DFT results

Task: estimate the optB88-vdW result for ordered Cd0.75Zn0.25S [Cm] (uniaxial strain ∥ [100]: +1.2%).
Answer: computed smallest direct gap 1.201 eV